{"formula": "β-Si3N4 (0001) surface with NH2 and NH densities of 6.0 and 6.0 nm⁻², respectively", "case": "reaction CoCp(CO)2 → Co(C5H5)(CO)* + CO (neutral ligand's displacement), surface cell area 1.50 nm²", "xc": "r2SCAN+rVV10", "remark": "its electronic state is in doubt", "d(Co–N) at the TS (bond formed) [Å]": 2.28, "TS bond length of the Co–C bond that is cleaved [Å]": 1.99, "lower bound on ν‡ (imaginary mode, absolute value) [cm^-1]": 219}